Calculated properties

At the r2SCAN + SOC level, Zr5Ni4Al (space group No. 83) (cell and coordinates from the r²SCAN meta-GGA) shows a (ρ₀λ)_a, constant mean free path of 26.9 ×10⁻¹⁶ Ω m², a ρ₀λ product along c (constant mean free path approximation) of 13.7 ×10⁻¹⁶ Ω m² and a resistivity scaling figure of merit ρλ (constant-λ approximation, from orientation-averaged σ) of 20.3 ×10⁻¹⁶ Ω m².
At the DFT-r2SCAN level, As on Si's site next to interstitial H in α-quartz SiO2 (space group P3221) (net spin 1 μB at charge -1 and 0 μB at charge -2, in a metastable form at charge -2) (remark: it has rearranged away from the named sites; one charge is never the lowest (negative U); the pair isn't bound at some charges; one charge would lose its carrier to a band; this method missed its lab check) shows a (-/2-) CTL above the VBM of 6.64 eV and a (-/2-) CTL below the CBM of -0.04 eV.
At the rev-vdW-DF2 on r2SCAN+rVV10 geometries level, one K atom on unsupported monolayer h-BN with one missing N atom (remark: not checked against measurements) shows a crossing barrier from the upper face to the lower face, with the landed adatom as initial state of 7.53 eV and an energy barrier for penetration through the sheet from below, measured from the landing site of 7.53 eV.
According to rev-vdW-DF2, surface-bound cyclo[CH(SiI)CHCHCHCH] on Si-terminated TiSi2(111) in the C54 structure (remark: this method missed its lab check; some starts fell apart, so it may be short-lived) has a formation energy ΔEf with respect to gaseous HI, SiH4, CH4 and H2 of 4.33 eV.
At the DD-r2SCAN + one-dimensional multiphonon theory with HSE06 coupling level, the Si_P defect in zinc-blende InP (total spin moment of 1 μB in the 0 charge state and 0 μB in the -1 charge state) (remark: from an extrapolated curve; near or past the s-wave limit, so it only shows fast capture; such values missed their lab check badly, and real capture can be far faster) shows a direct non-radiative multiphonon capture cross-section for holes at 300 K, defect initially in charge state -1 of 1.5e-13 cm².
According to r2SCAN on r2SCAN+rVV10 geometries, a C atom (in C2H5; bonded to 2 H and C, and to 2 Rh of the surface) of reacted ZnEt2 (split into C2H5Zn (on Rh) and C2H5 (on Rh)) on bare Rh(111) (coverage 1.01 per nm²) (remark: other products may be lower) has an initial-state Bader charge of C (no core hole) of -0.18 e, a Bader charge of C with the core hole (hole charge included) of -1.04 e and an extra electrons in the adsorbate's Bader volumes with the core hole relative to the ground state (overestimate of charge transfer) of 0.79.
At the scalar-relativistic MP2 level, a pair of neutral Ga and Hg atoms in vacuum (lowest electronic state found, relative to the separated-atom limit) (remark: not checked against measurements) shows a pair interaction energy at an interatomic distance of 1.4 Å of 34.15 eV, a pair interaction energy at an interatomic distance of 1.5 Å of 21.91 eV, a pair interaction energy at an interatomic distance of 1.6 Å of 14.03 eV, a pair interaction energy at an interatomic distance of 1.8 Å of 5.647 eV, a pair interaction energy at an interatomic distance of 2 Å of 2.108 eV and a pair interaction energy at an interatomic distance of 2.2 Å of 0.573 eV.
According to DFT-r2SCAN, V_Si-C_Si in diamond cubic Si (space group No. 227) (total spin moment of 1 μB in the +1 charge state and 0 μB in the 0 charge state) (remark: the spin is unsure; may be a broken-symmetry spin state; the carrier changes its orbital on the way; such barriers missed their lab check, and real ones can be far lower) has a Marcus electron-capture barrier, q = +1 of 0.59 eV, a classical hole capture barrier at charge 0 from the configuration coordinate diagram of 0.01 eV and a Marcus barrier for hole capture in charge state 0 of 0.01 eV.
According to DFT-PBEsol, CaSn (space group No. 63) (r2SCAN-relaxed structure, c < a < b) has a ballistic-limit conductance per cross-sectional area, current crossing the (111) plane of 0.315 ×10¹⁵ S/m².
At the DFT-HSE06 level, the Ta_Al defect in wurtzite AlN (space group No. 186) (ground-state configuration in each charge state) (remark: not checked against measurements) shows a charge-state +2 relaxation volume, Fermi level pinned to the valence band edge of 6.4 Å3, a defect relaxation volume in charge state +2 at EF = E_CBM of 20.4 Å3, a slope of defect formation energy vs. (001) biaxial tensile strain, charge state +2, Fermi level at VBM of 21 meV/% and a strain sensitivity of the charged-state formation energy at the VBM, q = +2, uniaxial tensile stress along [100], signed per unit tensile strain of 7 meV/%.
According to DFT-r2SCAN, an O atom (bonded to 2 In and 2 Ga; to 1 In and 2 Ga without the defect; 3.86 Å from the defect) at an O vacancy holding one H (charge +1; as H on metal; the missing O was bonded to 3 Ga; nearest metals Ga at 2.0 Å, Ga at 2.2 Å, Ga at 2.7 Å, Ga at 3.0 Å and Ga at 3.3 Å) in In-Ga-O in the amorphous phase (In:Ga at. ratio 1:5) (remark: such values missed their lab check; a learned potential made the glass; includes a lasting rearrangement of the glass; the sign means little, as η is near 1) has a C_Q(¹⁷O) of 1.93 MHz and a η (EFG) of 0.96.
According to DFT-r2SCAN, an O atom (bonded to 1 In, 1 Ga and 1 Zn at 1.84 to 2.05 Å) in InGaZnO4 quenched into the amorphous state at 270 K ps⁻¹ (melt-quench model no. 8, without defects) (remark: such values missed their lab check; a learned potential made the glass) has a C_Q(¹⁷O) of 3.26 MHz and a η (EFG) of 0.52.
At the r2SCAN+rVV10 on rescaled r2SCAN geometries level, the F_i defect in IrO2 (space group No. 136) (1 bar F2 atmosphere, in the absence of compound formation) (remark: not checked against measurements) shows a log10 of the fluorine solubility (atoms per host atom) at 100 °C of -27.7, a log10 of the fluorine solubility (atoms per host atom) at 400 °C of -17.3 and a log10 of the fluorine solubility (atoms per host atom) at 800 °C of -12.5.
At the DFT-HSE06 level, the Sb_Mg defect in MgO (space group No. 225) (μi = μi(pure element) for every species) (remark: not checked against measurements) shows a midgap formation energy of 6.97 eV, a most stable charge state with the Fermi level at midgap of 1 e, a defect formation energy of the +3 charge state for EF at the valence band edge of -2.45 eV, a defect formation energy of the +1 charge state for EF at the valence band edge of 3.70 eV, a defect formation energy of the 0 charge state for EF at the valence band edge of 9.62 eV and a defect formation energy of the -1 charge state for EF at the valence band edge of 15.58 eV.
According to RPBE//r2SCAN+rVV10, the reaction Cu(py)2* + 2 Cl* → Cu vacancy + CuCl2(py)2(g) (py = pyridine) at a top Cu atom (originally bonded to 4 Cl) on (001)-oriented CuCl2 surface (in-plane supercell area: 1.67 nm2) (remark: not checked against measurements; a lower magnetic state may exist; a state may be metastable; its electronic state is in doubt) has an etch product desorption energy of -0.26 eV.
At the rev-vdW-DF2 level, an adatom of Co on free-standing monolayer 2H-WSe2 (remark: not checked against measurements) shows a binding energy of the free neutral atom to the sheet (positive if bound) of 2.08 eV.
At the RPBE level, an individual C atom on the (0001) surface of Co (remark: the same calculation in r2SCAN+rVV10 missed its lab check on barriers; a lower route may have been missed) shows a surface migration energy by the hopping mechanism, easiest direction of 0.279 eV.
According to r2SCAN+rVV10, the etch step F2(g) → F (on a further Ge) + F (on the site's own Ge), with none of the surface's bonds parted (the first reaction of F2 near the Ge-Ge back bond of (*Ge)2GeF2; once the site has reacted with 1 HF) on Ge(100)-(2×1), with one H on each dimer atom (1.28 nm² cell) (remark: its k-points omit Γ, so the gap may be too wide) has a pre-reaction highest occupied energy level of the slab with respect to vacuum of -5.26 eV and a slab LUMO energy vs. vacuum before the reaction step of -3.79 eV.
At the r2SCAN-D4//ωB97X-D3(BJ) level, the gas-phase formation of W(NH2NH)Cl5 and HCl from WCl6 and N2H4 by protonolysis (remark: the same calculation in ωB97M-V missed its lab check on activation energies) shows a 298 K activation enthalpy for the singlet channel measured from the separated-reactant asymptote of 34.0 kJ/mol.
At the TASK on r2SCAN+rVV10 geometries level, a ferroelectric o-phase (Pca21) Hf0.5Zr0.5O2 (111) layer between two grounded Ru (0001) contacts (6 cation planes thick, ordered alloy, hcp Ru strained to fit the film, abrupt single-domain model, polarization counted from cubic fluorite, with 1/2 O removed for each outermost cation at its top interface, polarized toward the top interface) (remark: the same calculation in HSE06 missed its lab check) shows an n-type Schottky barrier with polarisation pointing away from the interface of 2.11 eV, an electron injection barrier at the electrode to which the polarization points of 1.92 eV, a hole barrier Φh at the interface with negative bound polarization charge of 3.21 eV and an EF − EV at the interface that the polarisation points towards of 3.40 eV.
At the RPBE//r2SCAN+rVV10 level, the reaction Si (adatom) + Ga (top layer) → Si (top layer) + Ga (adatom) (an adatom's exchange into the top layer) on clean (110) face of GaSb (1.58 nm² simulation cell) (remark: not checked against measurements) shows an Ea from an intermediate of 0.61 eV and a barrier for the reverse reaction of 1.32 eV.
According to rev-vdW-DF2//r2SCAN+rVV10, the reaction GeH4(g) + Cl* → H* + GeH3Cl(g) (exchange with a surface group; the two bonds swap partners) at a surface Si atom on chlorine-covered silicon (001)-2×1 surface with a single subsurface phosphorus atom immediately under the reacting site (2.36 nm² simulation cell) (remark: not checked against measurements; a lower path may exist) has an activation barrier from the adsorbed state of 1.36 eV, a ΔE‡ measured from the infinitely separated reactants of 1.23 eV and an Eb,rev referenced to the adsorbed products of 0.85 eV.
According to DFT-r2SCAN, an added fluorine atom in amorphous Ta4N5 (in one cell, at the highest saddle of the easiest endless path, with nearby atoms Ta 2.00, Ta 2.15, N 2.16, N 2.21 Å away) (remark: a learned potential made the glass; no mode is imaginary here, as the unstable one also moves the host) has a vibrational frequency ν_min of F (lowest of 3 modes, fixed host) of 98 1/cm, a median of the three fluorine vibration frequencies in the frozen-host approximation of 394 1/cm and a highest of the three F vibrational frequencies with host atoms fixed of 611 1/cm.
At the rev-vdW-DF2 level, SiI2CH2CHCH2* → CH2CHCH2* + SiI2* on Si-terminated IrSi(011) (lattice parameters b < a < c) shows a breaking C-Si bond distance at the TS of 2.78 Å, a ν_imag of the transition state (magnitude, slab frozen) of 195 1/cm, a q_Bader(ads) at the TS of -0.04 e and a ΔZPE‡ (forward) of -0.06 eV.
At the r2SCAN+rVV10 on rescaled rev-vdW-DF2 geometries level, substitutional Cl at a site 2.2 Å below the Ir(111) surface (remark: the same calculation in rev-vdW-DF2 missed its lab check on pure metals) shows a formation energy of substitutional Cl on the Ir site relative to HCl(g) − 1/2 H2(g) and Ir(s) of 4.79 eV and an energy change on moving the impurity to this site from an equivalent site 4.4 Å below the surface of -0.42 eV.
According to DFT-r2SCAN, an O atom (bonded to 1 In, 1 Ga and 1 Zn; 3.15 Å from the defect) at interstitial H (charge -1; as H on metal; nearest metals Zn at 1.7 Å, In at 1.8 Å, In at 2.7 Å, Zn at 3.3 Å and In at 3.4 Å) in amorphous In-Ga-Zn-O (In:Ga:Zn = 1:3:6) (remark: not checked against measurements; a learned potential made the glass; usually not the lowest form at this charge; without the cell's charged background, about 0.2 eV higher per unit of positive charge; with the core hole its sign may differ) has an initial-state chemical shift of the O 1s binding energy from its mean in the defect-free film of -0.35 eV and an O 1s binding energy shift without final-state effects, relative to the same atom in the absence of the defect of -0.05 eV.
According to HSE06 on r2SCAN geometries, Ni interstitial in hydrogenated amorphous silicon nitride (a-SiN:H, 20 at.% H) (in the 0 charge state, mean over the most stable site of each cell) (remark: not checked against measurements; the glass is a bond-switching model; the glass settled further in some cells) has an incorporation energy relative to an isolated Ni atom of -2.28 eV.
At the DFT-r2SCAN level, an In atom (bonded to 5 O; 2.09 Å from the defect) at an O vacancy (charge +2; the missing O was bonded to 2 In and 1 Zn; nearest metals In at 2.1 Å, Zn at 2.2 Å, In at 2.3 Å, Zn at 2.9 Å and In at 2.9 Å) in In-Zn-O in the amorphous phase (In:Zn at. ratio 1:1) (remark: not checked against measurements; a learned potential made the glass; without the cell's charged background, about 0.2 eV higher per unit of positive charge; with the core hole its sign may differ) shows an initial-state chemical shift of the In 1s binding energy from its mean in the defect-free film of 0.86 eV and an In 1s binding energy shift without final-state effects, relative to the same atom in the absence of the defect of 0.56 eV.
According to r2SCAN on r2SCAN+rVV10 geometries, an N atom (in C9H24HfN3; bonded to 2 C and Hf) of the adsorbed product of the step Hf(NEtMe)4 → Hf(NEtMe)3* + NEtMe* on clean α-Al2O3(0001) surface (adsorbed at a surface density of 0.73 × 10¹⁴ per cm²) (remark: the product may have lower forms) has an initial-state Bader charge of N (no core hole) of -1.28 e, a Bader charge of N with the core hole (hole charge included) of -1.19 e and an extra electrons in the adsorbate's Bader volumes with the core hole relative to the ground state (overestimate of charge transfer) of 0.19.
According to RPBE, a single Cu adatom on two layers of pseudomorphic Co on Cu(100) (remark: the same calculation in r2SCAN+rVV10 missed its lab check on metal adatoms; the added element's arrangement is assumed) has an adsorption energy referenced to the isolated gas-phase atom (negative if bound) of -2.693 eV.
At the rev-vdW-DF2//r2SCAN+rVV10 level, the reaction SiH3(NiPr2) → SiH3* + NiPr2* (dissociative adsorption) on O(2×2)/Ru(0001) (θ = 0.25 ML, hcp hollow) (1.01 nm² simulation cell) (remark: r2SCAN+rVV10 missed its lab check on barriers; a barrierless path may exist) shows an activation barrier from the adsorbed state of 0.64 eV and a ΔE‡ measured from the infinitely separated reactants of -0.72 eV.
At the B3LYP-D4/C-PCM level, the aqueous cleavage of the Si-H bond of Si-H at a corner of a ten-atom cage cut from silicon and capped with H, as on a (111) face (a cluster model of silicon) by OH⁻ (1 M etchant, 3 more waters treated explicitly, associative channel) (remark: this method missed its lab check) shows a Gibbs energy change at 25 °C on going from the structure at the foot of the ωB97M-V barrier to the one at its top of 108.3 kJ/mol.